Simulation summary

## BaMgZn$_2$F$_8$ (space group P-1)
r2SCAN meta-GGA results
elastic constant C$_{45}$: 7.0 GPa
elastic constant C$_{46}$: 6.5 GPa
elastic constant C$_{56}$: 5.0 GPa

## Sc$_{10}$Si$_3$As$_3$ (space group P-62m)
r2SCAN meta-GGA results
elastic constant C$_{11}$: 209 GPa
elastic constant C$_{12}$: 62.5 GPa
elastic constant C$_{13}$: 39.6 GPa
elastic constant C$_{33}$: 160 GPa
elastic constant C$_{44}$: 68.1 GPa